DFT results

orthorhombic TaVN2 [Imm2], uniaxial [010] strain of -4.5%, laterally clamped / PET-OMAD-S (machine-learned potential) / E_strain: 49.45 meV/atom / axial stress under uniaxial loading (tensile positive): -38.61 GPa
merenskyite (palladium ditelluride), (0001)-plane biaxial strain: -3% / PET-OMAD-S (machine-learned potential) / E_strain: 14.02 meV/atom / mean in-plane stress (negative in compression): -2.400 GPa
monoclinic ordered Sc0.5Ga0.5N [C2/m], (001)-plane biaxial strain: +3% / PET-MAD-S 1.6 (machine-learned potential) / E_strain: 21.73 meV/atom / mean in-plane stress (negative in compression): 10.36 GPa
trigonal Fe3Mn6GeSi2 [P-3m1], (0001) biaxial strain, ε∥ = -2.25%, ε⊥ = 0 / MACE-MPA-0 (machine-learned potential) / E_strain: 12.38 meV/atom / mean in-plane stress (negative in compression): -8.242 GPa
tetragonal zirconium silicon sulfide (ZrSiS) [P4/nmm], -0.8% [100] uniaxial strain / PET-MAD-S 1.6 (machine-learned potential) / E_strain: 0.599 meV/atom / axial stress under uniaxial loading (tensile positive): -1.452 GPa
layered perovskite KLaTiO4, (001)-plane biaxial strain: +0.8% / SevenNet-0 (machine-learned potential) / E_strain: 0.842 meV/atom / mean in-plane stress (negative in compression): 1.146 GPa
SnSiGe2 [P3m1], +1.2% uniaxial strain along [1-100] / PBE / E_strain: 1.070 meV/atom / axial stress under uniaxial loading (tensile positive): 1.146 GPa
tetragonal PbSnSSe [P4/mmm], +1% [110] uniaxial strain / PBE / E_strain: 0.962 meV/atom / axial stress under uniaxial loading (tensile positive): 1.130 GPa
trigonal ordered Cd0.5Zn0.5S [P3m1], -1.2% [1-100] uniaxial strain / Stillinger-Weber (force field) / E_strain: 1.103 meV/atom / axial stress under uniaxial loading (tensile positive): -1.322 GPa
B20 ruthenium monosilicide, (001)-plane biaxial strain: -1.5% / LDA / E_strain: 6.245 meV/atom / mean in-plane stress (negative in compression): -5.367 GPa
RuB4 [Pnnm], -2.4% uniaxial strain along [100] / PBE / E_strain: 3.795 meV/atom / axial stress under uniaxial loading (tensile positive): -6.583 GPa
monoclinic Ga5N2As3 [C2], (100)-plane biaxial strain: -1% / PBEsol / E_strain: 1.910 meV/atom / mean in-plane stress (negative in compression): -1.764 GPa
cubic Si4GeC3 [P-43m], +2% [111] uniaxial strain / PW91 / E_strain: 4.931 meV/atom / axial stress under uniaxial loading (tensile positive): 6.005 GPa
rhombohedral GeSi13 [R3m], (0001)-plane biaxial strain: +3.6% / Tersoff (force field) / E_strain: 32.74 meV/atom / mean in-plane stress (negative in compression): 6.871 GPa
trigonal lanthanum yttrium oxide (LaYO3) [P3m1], -1% [0001] uniaxial strain / MACE-MPA-0 (machine-learned potential) / E_strain: 0.460 meV/atom / axial stress under uniaxial loading (tensile positive): -0.966 GPa
ordered In0.5Ga0.5S, 2D form, +1.5% in-plane uniaxial strain perpendicular to the shortest lattice vector / PBEsol / E_strain: 1.200 meV/atom / 2D uniaxial stress σ (positive in tension): 0.941 N/m
hexagonal In2GaAs3 [P6_3mc], (0001)-plane biaxial strain: +1% / PBEsol+D3(BJ) / E_strain: 1.883 meV/atom / mean in-plane stress (negative in compression): 1.304 GPa
germanium selenide (GeSe), 2D form, in-plane εxx = εyy = +3% / PET-OMAD-S (machine-learned potential) / E_strain: 12.96 meV/atom / mean in-plane 2D stress (positive = tensile): 1.565 N/m
rhombohedral ordered Mg0.5Hg0.5Se [R3m], (0001)-plane biaxial strain: +1.6% / vdW-DF-C09 / E_strain: 3.486 meV/atom / mean in-plane stress (negative in compression): 1.248 GPa
rutile tin dioxide [P4_2/mnm], (001)-plane biaxial strain: +2.4% / PET-OMat-S+D3(BJ) (machine-learned potential) / E_strain: 11.78 meV/atom / mean in-plane stress (negative in compression): 6.037 GPa
monoclinic AgCuAl [C2/m], (001)-plane biaxial strain: +1.5% / r2SCAN (remark: doubtful) / E_strain: 0.893 meV/atom
trigonal ordered In0.5Ga0.5As [P3m1], (0001)-plane biaxial strain: -0.5% / revTPSS / E_strain: 0.585 meV/atom / mean in-plane stress (negative in compression): -0.634 GPa
TiVGeSi3 [C2], -1.2% uniaxial strain along [100] / SevenNet-l3i5 (machine-learned potential) / E_strain: 1.139 meV/atom / axial stress under uniaxial loading (tensile positive): -2.204 GPa
Cd2SSe [R3m], +1% biaxial strain in the (0001) plane / PBEsol / E_strain: 1.344 meV/atom / mean in-plane stress (negative in compression): 0.923 GPa